Ir self-diffusion along the coincidence interface of Ir(111) with N-terminated WC-type TaN(0001), matched at 16:13 surface cells, rotated by 13.9°, TaN strained by 2.7% and 2.7% by r2SCAN (remark: this method missed its lab check; an idealized interface) → Evf of Ir 0.71 eV, energy of formation of an Ir self-interstitial 0.20 eV
Ir self-diffusion in bulk Ir by r2SCAN (remark: this method missed its lab check) → Evf of Ir 1.67 eV, energy of formation of an Ir self-interstitial 9.38 eV
Ir self-diffusion along the coincidence interface of Ir(111) with Al-terminated α-Al2O3(0001), 3:1 supercell match, relative rotation 30°, with the strain (-1.1% and -1.1%) applied to Al2O3 by PBEsol (remark: the same calculation in r2SCAN missed its lab check; an idealized interface; the cell's two interfaces act on each other across the thin layer) → Evf of Ir 1.20 eV, energy of formation of an Ir self-interstitial 3.15 eV